The point defect Sc_Bi× in BiScO3 (space group P-1, #2) (30-atom cell, from the pure elements) was studied in r2SCAN meta-GGA (remark: doubtful: the cells may differ in a second way, such as a distortion that only some of them made, so their differences needn't come from the stated change), where its formation energy equals -5.6 eV.